DFT results

- rock-salt GaN: hybrid DFT (HSE06) calculated energy gap 1.9 eV; vs experiment: GaN (P63mc): band gap = 3.5 eV (bulk)